Computed values

crystal & space group & system & functional & result \\
\hline
MoWN2 & P3m1 & 2 + 2 superlattice & PET-OMat-S (machine-learned potential) & Voigt–Reuss–Hill shear modulus 205.5 GPa; polycrystalline Young's modulus (Hill) 519.7 GPa; maximum phonon frequency at Γ (simulation cell) 621.0 1/cm; Poisson's ratio (Hill) 0.265; polycrystalline longitudinal sound velocity 7.157 km s⁻¹; isotropic aggregate V$_S$ 4.048 km s⁻¹ \\
GaAlP$_2$ & P$\bar{4}$m2 & 3/3 superlattice & PBE+D3 & effective mass of electrons 0.35 m_e \\